At the PBEsol level, the (111) surface of K2IrBr6 in Fm-3m (5.9 Å film) shows a calculated energy band gap of 0.00 eV.
At the optB88-vdW level, the (11-20) surface of RbSnInCl6 in P312 (10.6 Å thick film) shows a calculated energy band gap of 3.01 eV.